Computed values

At the r2SCAN meta-GGA level, Y$_3$Ni$_7$B$_2$ (space group P6$_3$/mmc) shows a reflectance (450 nm) of 53 %, a reflectance (550 nm) of 53 %, a reflectance (633 nm) of 58 % and a reflectance (650 nm) of 59 %.
According to r2SCAN meta-GGA, Sc$_2$Hf$_2$Sn$_2$N (space group I4/mmm) has a nearest neighbours (Hf–N) of 2.18 Å, a nearest neighbours (Sc–N) of 2.35 Å and a nearest neighbours (Sc–Sn) of 3.00 Å.
According to r2SCAN+rVV10, C28H24CoN4O10 (space group P-1) has a nearest neighbours (H–O) of 0.99 Å, a nearest neighbours (H–C) of 1.08 Å, a nearest neighbours (C–O) of 1.26 Å, a nearest neighbours (N–O) of 1.30 Å, a nearest neighbours (C–C) of 1.37 Å and a nearest neighbours (Co–O) of 2.05 Å.
According to r2SCAN+rVV10, Sb3AsTe3 (space group R-3m) has a shear modulus of 22.0 GPa, a Young's modulus of 54.9 GPa, a Poisson ratio of 0.25, a density of 6.39 g/cm³, a hydrostatic bulk modulus of 33.2 GPa and a universal anisotropy index of 1.8.
At the r2SCAN meta-GGA level, Sr$_3$Th$_3$UN$_8$ (space group R$\bar{3}$m) shows a nearest neighbours (U–N) of 2.21 Å, a nearest neighbours (Th–N) of 2.47 Å and a nearest neighbours (Sr–N) of 2.73 Å.
According to r2SCAN+rVV10, C$_{22}$H$_{40}$N$_{10}$O$_8$ (space group P$\bar{1}$) has a hole mass (at 3° from [1−10]) of 20 m_e and a hole mass (at 9° from [11−1]) of 27 m_e.
At the r2SCAN meta-GGA level, monoclinic silver gold telluride Ag5AuTe3 (space group C2/c) shows a resistivity times mean free path along worst axis of 328 ×10⁻¹⁶ Ω m².
At the r2SCAN+rVV10 level, Tl$_2$B$_2$Se$_7$ (space group C2/c) shows a computed least direct gap slope with log volume of 2.09 eV and a hydrostatic bulk modulus of 22.2 GPa.